Simulation summary

HSE12 gives ordered MgSe0.5Te0.5 in R3m, rhombohedral (-3.6% biaxial strain in the (0001) plane, other dimensions held) a theoretical smallest direct gap of 2.927 eV, an energy relative to the unstrained cell of 25.98 meV/atom and a mean in-plane stress, positive in tension of -4.153 GPa.

hybrid DFT (HSE06) gives GeO2 in Pna21, orthorhombic a theoretical smallest direct gap of 5.778 eV. As measured, GeO2 (rutile, P42/mnm) has a band gap of 4.68 eV.

DD-r²SCANH gives Be3HgZn2Te6 in P3m1, trigonal a theoretical smallest direct gap of 1.954 eV.

optB88-vdW gives wurtz-stannite MgCu2SiSe4 (+6.75% shear strain between [010] and [100]) a theoretical smallest direct gap of 0.736 eV.